First-principles data

According to HSE06//r2SCAN+rVV10, hydroxylated, reconstructed tetragonal SrTiO3(001) with a SrO termination, twofold Sr-bridging OH and lattice OH, after adsorbing 0.8 HCl per nm² (simulation cell with a 1.21 nm² cross-section parallel to the surface) (remark: a rebuilt layer, which a real surface needn't reach) has a shift of the vacuum level from the unmodified surface (against the potential deep in the slab) of 0.53 eV.